Calculated properties

compound & case & method & remark & result \\
\hline
silicon (100) surface (2×1) whose dimers each carry one hydrogen atom and one OH group, with all the groups on the same side of the row & C atom (in C5H2F6O2; bonded to H and 2 C) of reacted hexafluoroacetylacetone (enol) (inserted into a surface Si-Si bond), adsorbate coverage of 0.85 per nm² & r²SCAN on r²SCAN+rVV10 geometries & other products may be lower & ground-state q_Bader(C) 0.05 e; final-state partial charge on C from Bader analysis, including the charge of the core hole -1.19 e; ΔN_Bader of the adsorbate (core-hole state minus ground state, overestimates charge transfer) 0.21 \\
bare Mo(110) & C atom (in C3H9Si; bonded to 3 H and Si) of reacted SiMe3Cl (split into C3H9Si (on Mo) and Cl (on Mo)), coverage 0.89 per nm² & r²SCAN on r²SCAN+rVV10 geometries & other products may be lower & ground-state q_Bader(C) -0.73 e; final-state partial charge on C from Bader analysis, including the charge of the core hole -1.40 e; ΔN_Bader of the adsorbate (core-hole state minus ground state, overestimates charge transfer) 0.58 \\
hydroxylated monoclinic HfO2(-111), with 2.3 terminal OH and 2.3 bridging OH per nm² & C atom (in C4H10O3P; bonded to 2 H and 2 C; one of 2 alike) of reacted BuPO3H2 (split into C4H10O3P (on Hf) and H (on O)), coverage 0.76 per nm² & r²SCAN on r²SCAN+rVV10 geometries & other products may be lower & ground-state q_Bader(C) 0.08 e; final-state partial charge on C from Bader analysis, including the charge of the core hole -1.05 e; ΔN_Bader of the adsorbate (core-hole state minus ground state, overestimates charge transfer) 0.08; range of initial-state C 1s core-level shifts among like atoms (max − min) 0.27 eV \\
(101) surface of α-cristobalite SiO2 with a single-silanol density of 4.9 nm⁻² & C atom (in a molecule with no bond to the surface; bonded to O and 2 C) of intact adsorbed acetone, adsorbate coverage of 0.61 per nm² & r²SCAN on r²SCAN+rVV10 geometries & - & ground-state q_Bader(C) 0.94 e \\
bare non-crystalline InGaZnO4 & C atom (in C2H6N; bonded to 3 H and N; one of 2 alike) of the adsorbed product of the step Ta(NMe2)5 → Ta(NMe2)4* + NMe2*, adsorbate coverage of 0.86 per nm² & r²SCAN on r²SCAN+rVV10 geometries & one small patch, and a learned potential made the glass; the product may have lower forms & ground-state q_Bader(C) 0.29 e; final-state partial charge on C from Bader analysis, including the charge of the core hole -0.77 e; ΔN_Bader of the adsorbate (core-hole state minus ground state, overestimates charge transfer) 0.16; range of initial-state C 1s core-level shifts among like atoms (max − min) 0.11 eV \\
Ir(111), with a quarter layer of O in fcc hollows (2×2) & C atom (in C4H10Al; bonded to 2 H, C and Al) of reacted AlEt3 (split into C4H10Al (on Ir and O) and C2H5 (on O)), coverage 0.98 per nm² & r²SCAN on r²SCAN+rVV10 geometries & other products may be lower & ground-state q_Bader(C) -0.63 e; final-state partial charge on C from Bader analysis, including the charge of the core hole -1.29 e; ΔN_Bader of the adsorbate (core-hole state minus ground state, overestimates charge transfer) 0.43 \\
bare RuAl(110) & C atom (bonded to 3 H and N) of intact adsorbed HNEtMe, coverage 1.00 per nm² & r²SCAN on r²SCAN+rVV10 geometries & - & ground-state q_Bader(C) 0.28 e; final-state partial charge on C from Bader analysis, including the charge of the core hole -0.79 e; ΔN_Bader of the adsorbate (core-hole state minus ground state, overestimates charge transfer) 0.39 \\
bixbyite diindium trioxide & hydrogen interstitial adjacent to substitutional carbon on the oxygen site (H_i–C_O), charge +1, atom: C with 1 H at 1.11 Å, 1 O at 1.50 Å and 2 In at 2.09 to 2.31 Å, part of the defect & DFT-r2SCAN & - & C Bader charge q (ground state) -0.25 e \\
pristine CoSi2(111) terminated by a complete Si–Co–Si triple layer & C atom (in C3H5O; bonded to O and C, and to Co of the surface) of reacted EtCOOH (split into C3H5O (on Co and Si) and OH (on Si)), adsorbate coverage of 0.91 per nm² & r²SCAN on r²SCAN+rVV10 geometries & other products may be lower & ground-state q_Bader(C) 0.45 e; final-state partial charge on C from Bader analysis, including the charge of the core hole -0.37 e; ΔN_Bader of the adsorbate (core-hole state minus ground state, overestimates charge transfer) 1.11 \\
adsorbate-free Ru (0001) facet & C atom (bonded to 2 H, C and I) of intact adsorbed EtI, adsorbate coverage of 0.99 per nm² & r²SCAN on r²SCAN+rVV10 geometries & at best metastable, as a reacted form is lower & ground-state q_Bader(C) -0.16 e; final-state partial charge on C from Bader analysis, including the charge of the core hole -1.11 e; ΔN_Bader of the adsorbate (core-hole state minus ground state, overestimates charge transfer) 0.90 \\
gaseous bis(tert-butylamino)silane (SiH2(NHtBu)2) & C atom (bonded to N and 3 C; one of 2 alike), isolated-molecule calculation & r²SCAN on r²SCAN+rVV10 geometries & - & ground-state q_Bader(C) 0.46 e; final-state partial charge on C from Bader analysis, including the charge of the core hole -0.67 e \\
gaseous imidazole & C atom (bonded to H, C and N; the lower in binding energy of 2 such), isolated-molecule calculation & r²SCAN on r²SCAN+rVV10 geometries & - & ground-state q_Bader(C) 0.48 e; final-state partial charge on C from Bader analysis, including the charge of the core hole -0.80 e \\
bare TiN(100) & C atom (bonded to H, 2 C and Hf; one of 5 alike) of intact adsorbed HfCp(NMe2)3, coverage 0.86 per nm² & r²SCAN on r²SCAN+rVV10 geometries & the hole is probably overscreened in this small cell; a charge-transfer final state, so the main line may lie higher & final-state partial charge on C from Bader analysis, including the charge of the core hole -1.29 e; ΔN_Bader of the adsorbate (core-hole state minus ground state, overestimates charge transfer) 0.88 \\
gaseous (1,5-cyclooctadiene)(ethylcyclopentadienyl)iridium (Ir(EtCp)(cod)) & C atom (bonded to 3 C and Ir), isolated-molecule calculation & r²SCAN on r²SCAN+rVV10 geometries & - & ground-state q_Bader(C) -0.02 e; final-state partial charge on C from Bader analysis, including the charge of the core hole -1.19 e \\
adsorbate-free Co (0001) facet & C atom (bonded to H and 2 C, and to Co of the surface; C-C 1.42 to 1.44 Å, C-surface Co 2.04 Å; one of 3 alike) of intact adsorbed aniline, adsorbate coverage of 1.19 per nm² & r²SCAN on r²SCAN+rVV10 geometries & - & ground-state q_Bader(C) -0.08 e; final-state partial charge on C from Bader analysis, including the charge of the core hole -1.26 e; ΔN_Bader of the adsorbate (core-hole state minus ground state, overestimates charge transfer) 0.86; range of initial-state C 1s core-level shifts among like atoms (max − min) 0.09 eV \\
hydroxylated wz-ZnO(0001) (5.6 μ-OH nm⁻²) & C atom (in C2H5S; bonded to 2 H, C and S) of reacted EtSH (split into C2H5S (on Zn) and H (on O)), adsorbate coverage of 0.92 per nm² & r²SCAN on r²SCAN+rVV10 geometries & the slab has an unscreened polarization field; other products may be lower & ground-state q_Bader(C) -0.05 e; final-state partial charge on C from Bader analysis, including the charge of the core hole -1.07 e; ΔN_Bader of the adsorbate (core-hole state minus ground state, overestimates charge transfer) 0.20 \\